DFT results

Crystal & Space group & Theory & Result \\
\hline
AuIn$_5$S$_8$ & No. 216 & r²SCAN & electron density of states mass 0.10 m_e; effective density of conduction states at 300 K 8.4e+17 per cm³; distance to the next conduction band 1.28 eV; hole mass 1.4 m_e; hole density of states mass 8.5 m_e; effective density of valence states at 300 K 6.2e+20 per cm³ \\
Rb2CaNpO6 & Fm-3m & r²SCAN & electrons per atom (filled shells, Rb 4p) 5.9; band centre from the Fermi level (filled shells, Rb 4p) -8.81 eV; electrons per atom (filled shells, Np 6d) 1.8; band centre from the Fermi level (filled shells, Np 6d) -3.06 eV; electrons per atom (filled shells, Np 5f) 3.6; band centre from the Fermi level (filled shells, Np 5f) -2.13 eV \\